Simulation summary

HSE06 predicts that LaAg2In (Fm-3m) (r2SCAN structure) (remark: the lattice has imaginary phonons at 295 K in one or more functionals) has a product ρλ of resistivity and mean free path (constant mean free path) of 20.1 ×10⁻¹⁶ Ω m².

HSE06 gives O vacancy with added Se near the amorphous Al<sub>2</sub>O<sub>3</sub>/amorphous InGaZnO<sub>4</sub> interface (0.6 Å into the amorphous Al2O3 from interface 1) (remark: one site in one model) a net spin moment (charge state 0) of 0.00 μB, a length of the Se atom's shortest bond, to Al (charge state 0) of 2.465 Å and an intrinsic atomic orbital (IAO) charge of the Se atom (charge state 0) of -0.30 e.

r2SCAN+rVV10 predicts that a shorted Al<sub>0.67</sub>Sc<sub>0.33</sub>N thin-film capacitor (wurtzite structure, (0001) orientation) with WN(0001) electrodes terminated by tungsten (8 cation planes thick, ordered alloy with zigzag chains of the rarer cation, NiAs-type WN strained to fit the film, abrupt single-domain model, planes counted from the interface that the polarization points away from) (remark: not checked against measurements) has a mean cation Bader charge in cation plane 1 of 2.17 e, a mean cation Bader charge in cation plane 2 of 2.23 e, a mean cation Bader charge in cation plane 3 of 2.23 e, a mean cation Bader charge in cation plane 4 of 2.23 e, a mean cation Bader charge in cation plane 5 of 2.23 e and a mean cation Bader charge in cation plane 6 of 2.23 e.

r2SCAN gives Al on Ga's site with added H near the interface of amorphous SiO2 on amorphous InGaZnO4 (6.4 Å into the amorphous InGaZnO4 from interface 1) (remark: one site in one model; not checked against measurements) a binding energy (positive if bound) relative to interstitial H 6.0 Å into the amorphous InGaZnO4 (Fermi level at the VBM of amorphous InGaZnO4) of 0.03 eV, a binding energy (positive if bound) relative to interstitial H 6.0 Å into the amorphous InGaZnO4 (Fermi level at mid-gap of amorphous InGaZnO4) of 0.03 eV and a binding energy (positive if bound) relative to interstitial H 6.0 Å into the amorphous InGaZnO4 (Fermi level at the CBM of amorphous InGaZnO4) of 0.03 eV.

r2SCAN gives an In atom (bonded to 5 O at 2.12 to 2.22 Å) in a-In–Ga–Zn–O with cation ratio In:Ga:Zn = 5:1:3 (defect-free, quenched sample 4) (remark: such values missed their lab check, which had only other elements; a learned potential made the glass) a quadrupole coupling C_Q of ¹¹⁵In of -185 MHz and a field-gradient asymmetry η of 0.24.

LAK on r2SCAN geometries predicts that an O atom (bonded to 1 Ga and 2 Zn; 1.71 Å from the defect) at interstitial H (charge -1; as a hydroxyl; nearest metals Ga at 2.4 Å, Ga at 2.4 Å, Zn at 2.6 Å, Zn at 3.1 Å and Zn at 3.1 Å) in amorphous form of InGaZnO<sub>4</sub> (remark: such values missed their lab check; a learned potential made the glass; metals trap two of the electrons, and in HSE06 such forms are almost never as stable as charge +1; includes a lasting rearrangement of the glass) has a quadrupole coupling C_Q of ¹⁷O of 3.02 MHz.

LDA gives anatase TiO2 with 1 Y for Ti and 1 Ta for Ti in 16 formula units (lowest arrangement found, stress-free, space group P1) (remark: not checked against measurements) a calculated band gap of 2.1 eV.

rev-vdW-DF2 predicts that CH3C(C)CH adsorbed on Si-terminated TaSi2(10-12) has a net Bader charge on the adsorbate of -2.15 e, a work function change on adsorption (one adsorbate per 1.53 nm²) of -0.33 eV and a highest harmonic wavenumber of the adsorbate of 3025 cm-1.